the MgSeTe (Te content 75%)/MgTe heterojunction, pseudomorphic on CdTe(001) was studied in HSE06 with spin–orbit coupling, where its E_c(second layer) - E_c(first layer) equals 0.262 eV, its E_v(first layer) - E_v(second layer) equals -0.017 eV, its calculated band gap of the first layer equals 2.689 eV and its calculated band gap of the second layer equals 2.935 eV. Within DFT (r2SCAN), Si(100) contacted by PtSi, with interfacial Ga is found to have an interfacial energy σ of 0.77 J/m2. Within DFT (r2SCAN), Zn on InAlAs2(110) is found to have an interfacial energy σ of 0.66 J/m2. Within DFT (r2SCAN), a Nb3Al/ZrO2 gate stack (remark: a learned potential made the glass) is found to have a separated-electrode WF of 3.920 eV and an unrelaxed work of adhesion of 2.711 J/m2. Within r2SCAN+rVV10 with HSE06 band edges, 1L WSSe (S side down) in contact with TiC(100) (remark: this method failed a lab check: a barrier's change between two contacts, against spectra) is found to have an electron Schottky barrier of 0.593 eV and a hole Schottky barrier of 1.337 eV. the AlAs/InGaAs (In content 6.25%) heterojunction, pseudomorphic on GaAs(001) was studied in HSE06 with spin–orbit coupling, where its E_c(second layer) - E_c(first layer) equals -0.168 eV, its E_v(first layer) - E_v(second layer) equals -0.612 eV, its calculated band gap of the first layer equals 1.971 eV and its calculated band gap of the second layer equals 1.191 eV. Ibam V6Si5(010) grown on I4/mmm Ba4Sb2O(001) was studied in r2SCAN+rVV10 (remark: this method failed a lab check: work of separation), where its separation work equals 0.94 J/m2. a Fd-3m MgAl2O4(110)/F-43m SiGe(110) stack was studied in r2SCAN+rVV10 with HSE06 band edges, where its E_v(film) - E_v(substrate) equals -4.65 eV and its E_c(film) - E_c(substrate) equals 1.61 eV. the Fm-3m NdS(100)/F-43m BP(100) contact was studied in r2SCAN+rVV10 with HSE06 band edges (remark: this method failed a lab check: a barrier's change between two metals on one substrate; 4f levels left out), where its electron Schottky barrier equals 1.36 eV and its hole Schottky barrier equals 0.59 eV. Within r2SCAN+rVV10, a Zn(0001) coating on ZnO(11−20) (wurtzite structure) is found to have an interfacial spacing d of 2.08 Å. a Sb(0001) coating on HfSiO4(101) (zircon structure) was studied in r2SCAN+rVV10, where its interfacial spacing d equals 2.73 Å. P2/c YTaO4(010) on P2/c LuTaO4(010) was studied in r2SCAN+rVV10, where its separation work equals 2.09 J/m2, its minimum interfacial distance equals 2.29 Å and its potential step due to the interface dipole equals -0.28 eV. an a-SiO2/largely crystalline HfO2 stack with a dipole layer of 50% La/50% Pa oxide was studied in r2SCAN with HSE06's opening (remark: a learned potential made the glass), where its calculated energy gap of the slab equals 4.254 eV. Within r2SCAN+rVV10 with HSE06 band edges, P-4m2 Ga2AsP(112) [zincblende (110)] on P63/mmc WS2(0001) is found to have an E_v(film) - E_v(substrate) of 0.04 eV and an E_c(film) - E_c(substrate) of 0.30 eV. NbAl3 on AlGaAs2(110) was studied in r2SCAN with HSE06 band edges (remark: this method failed its lab check), where its electron Schottky barrier equals 0.87 eV and its hole Schottky barrier equals 0.86 eV. Within r2SCAN+rVV10 with HSE06 band edges, I-42m Cu2CdSnTe4(101) on I41/amd GdVO4(100) (remark: 4f levels left out) is found to have an E_v(film) - E_v(substrate) of 3.80 eV and an E_c(film) - E_c(substrate) of -0.15 eV.